Computed values

- the reaction CH3CH2I* → CH3CHI* + H* on Ru(0001) precovered with 2.0 CH2CHCHCH2 per nm², 1.02 nm² cell: optB88-vdW//rev-vdW-DF2 (remark: the same calculation in rev-vdW-DF2 missed its lab check on clean surfaces' barriers; an adsorbed state may be short-lived; only an estimate, as no saddle converged; further bonds break past the saddle; the top lies below the separated reactants or products) reverse activation barrier from the separately adsorbed products -0.82 eV
- H2_ads → 2 H_ads on WSi2(112) (tetragonal, Si-terminated, H precoverage 9.6 nm⁻²), slab cell with a surface area of 1.24 nm²: r2SCAN+rVV10//rev-vdW-DF2 (remark: the same calculation in rev-vdW-DF2 missed its lab check on clean surfaces' barriers; the layer rearranges into a higher form than its reference, and a lower one may exist) reverse activation barrier from the separately adsorbed products 1.43 eV
- dissociation of adsorbed CH3CH2I into adsorbed CH3CHI and H on O-precovered Mo(110) (10.7 O atoms per nm²), slab cell with a surface area of 1.12 nm²: optB88-vdW//rev-vdW-DF2 (remark: the same calculation in rev-vdW-DF2 missed its lab check on clean surfaces' barriers; the layer rearranges into a higher form than its reference, and a lower one may exist; an adsorbed state may be short-lived; the layer rearranges into a lower form than its reference; the layer has a lower arrangement that the search missed; further bonds break past the saddle) reverse activation barrier from the separately adsorbed products 0.81 eV
- the reaction SiH2I2* → SiH2I* + I* on Si-terminated PtSi(011) (axes b < a < c) precovered with 3.8 CH3 per nm², 1.58 nm² cell: RPBE//rev-vdW-DF2 reverse activation barrier from the separately adsorbed products 1.88 eV, energy of the transition state relative to the gas-phase reactant 0.70 eV
- dissociation of adsorbed CH3CH2I into adsorbed CH3CHI and H on F-precovered Rh(111) (9.9 F atoms per nm²), slab cell with a surface area of 1.01 nm²: rev-vdW-DF2 (remark: this method missed its lab check on clean surfaces' barriers; an adsorbed state may be short-lived) reverse activation barrier from the separately adsorbed products 0.53 eV
- reaction SiH3Cl* → SiH2Cl* + H* on Ru/Si-terminated CsCl-type RuSi(110) with 3.1 PF3 per nm² preadsorbed, slab cell with a surface area of 0.97 nm²: RPBE//rev-vdW-DF2 reverse activation barrier from the separately adsorbed products 0.39 eV, energy of the transition state relative to the gas-phase reactant -0.02 eV, energy of the transition state less that on the clean surface, both relative to the gas 0.52 eV
- the reaction H2O* → OH* + H* on Ir(111) precovered with 7.8 CO per nm², 1.03 nm² cell: RPBE//rev-vdW-DF2 (remark: the layer rearranges into a higher form than its reference, and a lower one may exist) reverse activation barrier from the separately adsorbed products 0.51 eV, energy of the transition state relative to the gas-phase reactant 1.39 eV
- reaction SiH2I2* → SiHI2* + H* on Si-terminated tetragonal MoSi2(112) precovered with 3.6 (Cp) per nm², slab cell with a surface area of 1.65 nm²: RPBE//rev-vdW-DF2 (remark: the layer rearranges into a higher form than its reference, and a lower one may exist; the search may have missed a lower arrangement of the layer; the barrier may be too low, as DFT didn't follow the whole path) reverse activation barrier from the separately adsorbed products 0.94 eV, energy of the transition state relative to the gas-phase reactant 2.32 eV